DFT results

r2SCAN meta-GGA predicts that Sc2ZrN3 [Immm, no. 71] has a bulk resistivity at room temperature of 11 μΩ-cm. r2SCAN meta-GGA predicts that Ti4P3 [I-43d, no. 220] has a bulk resistivity at room temperature of 69 μΩ-cm.